Crystal & Case & Functional & Remark & Mean length of the stretching bonds [Å] \\
\hline
alpha-cristobalite SiO2 (101) surface carrying 4.9 × 10¹⁴ single silanols/cm² & band of the C-C stretch of CH3 bonded to C (mixed with the rock of CH3 bonded to C; the higher in wavenumber of 2 such; one mode per cell) at the reacting site after the step O-HfCl3* + iPrOH → O-HfCl2(OiPr)* + HCl (earlier: HfCl4 binds at O-H and loses Cl as HCl), 1.6 nm² supercell & DFT (PBEsol) & another conformer than in r2SCAN+rVV10; the product may have lower forms & 1.517 \\